Computed values

[r²SCAN+rVV10] SnTe₃ [P4/mmm], (201) surface plane (remark: perhaps lowered by a distortion): surface energy = 0.3 J/m2
[a calculation of effective masses (r²SCAN on HSE06's structure, without spin-orbit coupling)] Ba₂HfSnO₆ [Fm3̄m]: density-of-states mass of the electrons = 0.39 mₑ, density-of-states mass of the holes = 6.73 mₑ, mean hole mass = 2.02 mₑ, electrons' least distance to the next band, among the states near their edge = 0.46 eV, electron mass in the lightest direction = 0.39 mₑ, electron mass in the heaviest direction = 0.39 mₑ
[r2SCAN] K₂Y₂Sc₁₀Ge₃S₁₂ [C2/m]: volume = 22 Å³/atom
[the study of doping limits (r²SCAN+rVV10, against HSE06's band edges)] LiMg₂InTe₄ [I4̄2m]: p-type doping limit above the valence-band top = 0.88 eV, n-type doping limit below the conduction-band bottom = 0.82 eV, lower doping limit = 0.82 eV
[HSE06] sodium metaphosphate [I4₁/a]: calculated band gap = 7.3 eV
[r2SCAN] SrCa(CO3)2 [R-3]: formation energy = -2.4 eV/atom
[r2SCAN] Fe3Ni4Sb4 [P-43m]: bulk modulus = 114 GPa
[r2SCAN] TiBe₈Ge₇P₁₆ [P4̄], (100) surface plane: surface energy = 1.1 J/m2
[r2SCAN] AcNiC₂ [P4/nmm]: volume = 14 Å³/atom
[r2SCAN] Li₃Mn₅Pt₄Sn₄ [P4̄3m]: magnetic moment = 0.8 μB/atom
[r²SCAN+U] Sm₂MnScO₆ [P2₁/c]: density = 6.77 g/cm³, energy above competing phases = 28 meV/atom
[r2SCAN] Y₄SiTe₄ [I4/m], face: (0 0 1): share of the equilibrium shape on {001} = 19 %